Calculated properties

1. Hg2B [Pnnm], on the lattice of Ag2B: DFT (PBE) nearest-neighbor distance averaged over all atoms 2.155 Å, average distance from the Hg site to its 3 nearest neighbors 2.272 Å
2. lanthanum nitride [Fm-3m], in the HoN lattice: DFT (PBEsol) nearest-neighbor distance averaged over all atoms 2.407 Å, average distance from the La site to its 6 nearest neighbors 2.407 Å
3. Ag5CuSn2 [Pm], [001] axis strained by -3.6%, remaining dimensions unchanged: DFT (PBE) nearest-neighbor distance averaged over all atoms 2.867 Å, shortest Ag–neighbor distance in the first coordination shell 2.849 Å, distance from Ag to its farthest first-shell neighbor 3.062 Å
4. GeNBr, sheet, on the lattice of TiNBr: DFT (PBE) nearest-neighbor distance averaged over all atoms 2.214 Å, thickness excluding van der Waals radii 5.553 Å, average distance from the Ge site to its 4 nearest neighbors 2.040 Å